{"compound": "gallium vacancy in the vicinity of the interface between a pseudomorphic Al0.25Ga0.75N layer and GaN(0001)", "system": "3.5 Å from interface 2 into the Al0.25Ga0.75N facing the N-polar (000-1) face of GaN, bonded to 4 N", "method": "r2SCAN", "remark": "one site in one model; the same calculation in HSE06 missed its lab check", "effective Hubbard correlation energy U of the defect at charge -1 [eV]": 0.37, "effective Hubbard correlation energy U of the defect at charge -2 [eV]": 0.38}
{"compound": "H interstitial near the interface of SiO2 on the (0001) and (000-1) faces of 4H-SiC, model 3", "system": "interface 1, SiO2 against the Si face ((0001)) of 4H-SiC, 4.9 Å into the 4H-SiC, bonded to 1 C and 1 Si when charged +1, to 3 Si when charged -1", "method": "HSE06", "remark": "one site in one model; this method missed its lab check", "effective Hubbard correlation energy U of the defect at charge 0 [eV]": -1.19}